α-quartz silicon(IV) oxide in P3_221, bromine-for-oxygen substitution (Br_O) by DD-RSH-CAM → distance from the Br atom to its nearest neighbour, Si (charge +1) 2.25 Å, displacement of the Br atom from the lattice site (charge +1) 0.66 Å, distance from the Br atom to its nearest neighbour, Si (charge 0) 2.14 Å, displacement of the Br atom from the lattice site (charge 0) 0.62 Å, distance from the Br atom to its nearest neighbour, Si (charge -1) 2.12 Å, displacement of the Br atom from the lattice site (charge -1) 0.52 Å